At the G₀W₀@r2SCAN level, LuTe2 (space group P-3m1) shows a hot-electron inelastic mean free path at 5 eV calculated with G0W0 of 1.1 nm, a hot-hole lifetime at 2 eV (G0W0) of 0.9 fs and an inelastic scattering length of holes at 2 eV in the G0W0 approximation of 0.4 nm.
At the G₀W₀@r2SCAN level, PtZn4 (space group Cm) shows a hot-electron inelastic mean free path at 5 eV calculated with G0W0 of 2.5 nm, a hot-hole lifetime at 2 eV (G0W0) of 11.5 fs and an inelastic scattering length of holes at 2 eV in the G0W0 approximation of 3.7 nm.